Simulation summary

Calculations on ordered Mg₀.₂₅Cd₀.₂₅Zn₀.₅O [I4̄2m, #121] with hybrid DFT (HSE06) yield a theoretical band gap of 2.46 eV.
Calculations on HfCoCuAl [Pmm2, #25] (on the lattice of TiCoCuAl) with WC yield a theoretical band gap of 0.00 eV.
Calculations on YSeI [Pmmn, #59] (-3% biaxial strain in the (001) plane) with sX-LDA yield a theoretical band gap of 2.43 eV.
Calculations on Ge₉Sn₅ [R3m, #160] with r2SCAN+rVV10 yield a theoretical band gap of 0.00 eV.
With hybrid DFT (HSE06), we obtain for Tl₂AsPF₈ [C2, #5] a theoretical band gap of 5.08 eV.
Calculations on BaCaAs2 [P-6m2] (+2% uniaxial strain along [1-100]) with HSEsol+SOC yield a theoretical band gap of 0.43 eV.
Calculations on Rb2AuF [Cmcm] with hybrid DFT (HSE06) yield a theoretical band gap of 0.59 eV.
Calculations on ordered Cs₀.₂₅Rb₀.₂₅K₀.₅CdAs [C2/m, #12] (+1.2% uniaxial strain along [001]) with DFT (LDA) yield a theoretical band gap of 0.00 eV.